We ran r2SCAN on rhombohedral ScAlCO in R-3m and found that its formation energy from the elements is -1.9 eV/atom.
We ran HSE06 on orthorhombic Ca₃Al₄O₉ in Cmm2 and found that its calculated direct band gap is 5.73 eV, its volumetric mass density is 3.07 g/cm3 and its E_hull (compound itself excluded from the hull) is 11 meV atom⁻¹.
We ran r2SCAN on orthorhombic ZrRh in Cmcm and found that its shear modulus is 55 GPa and its elastic modulus is 150 GPa.
We ran r2SCAN on the (102) surface of CaZnBi2 in P4/nmm and found that its specific surface energy is 0.3 J m⁻².
We ran r2SCAN+DMFT at 600 K with no U on the anions and a fixed double counting on monoclinic Ti₂VO₄ in C2/c (double counting: fixed, bands: r2scan, kelvin: 600, wavelength: 633) (remark: as a metal, which may be false) and found that its Eg from paramagnetic DMFT optics is 0.0 eV, its reflectivity at 633 nm (DMFT) is 22 %, its optical absorption coefficient α at λ = 633 nm (DMFT) is 24.2 per μm, its DMFT optical conductivity integrated up to 0.5 eV, normalized to the band-structure value is 42 %, its DMFT solar absorptance of a flat metal surface is 70 % and its light transmittance τv (metal film, thickness 10 nm, DMFT) is 72 %.
When orthorhombic Ca₂CdSb₂ in Pnma (temperature: 900, bands: hse06, doping: 19) is calculated with Boltzmann transport at a constant relaxation time (r2SCAN's bands fitted to HSE06's, with spin-orbit coupling), the thermoelectric power from the band structure alone for 10¹⁹ holes/cm³ at 900 K is 257 uV/K, the m*_cond (10¹⁹ holes/cm³, 900 K) is 0.37 m₀, the p-type complexity factor Nv*K* at 900 K and p = 10¹⁹ cm⁻³ is 0.9, the maximum p-type power factor at 900 K (τ = 10 fs) is 13.3 μW/(cm K²), the maximum p-type power factor along the best axis at 900 K (τ = 10 fs) is 19.4 μW/(cm K²) and the thermoelectric power factor (PF) anisotropy ratio, best/worst axis, with hole doping optimised for the best axis (T = 900 K) is 2.6.
We ran r2SCAN on tetragonal Ti₅GeSi₂ in I4/mcm and found that its volumetric mass density is 4.91 g/cm3, its E_hull (compound itself excluded from the hull) is 31 meV atom⁻¹, its cohesive energy Ec is 5.33 eV/atom and its DOS(EF) is 0.67 per eV per atom.
We ran Meep, on r2SCAN on tetragonal ScPt₂ in I4₁/amd and found that its extinction ratio of the wire grid at 365 nm is 35.2 dB and its wire grid polarizer transmission (365 nm) is 65 %.
When PtGeS in Pca21 is calculated with a photodiode's simulation (drift-diffusion, with HSE06's gap and AMSET on r2SCAN's bands), the bandwidth (BW) as a photodiode is 9.62 GHz, the bandwidth-efficiency product (BEP) is 9.62 GHz, the saturation photocurrent density is 774.6 A/cm² and the QE (λ = 355 nm) is 100 %.
When the monoclinic Tl₅As(001) surface in C2/m is calculated with r2SCAN, the WF is 3.6 eV.
When the (116) surface of chalcopyrite CdGeP2 in I-42d is calculated with r2SCAN+rVV10, the specific surface energy is 0.9 J m⁻².
We ran r2SCAN on Li2CuSb in F-43m and found that its average volume per atom is 16 A^3/atom.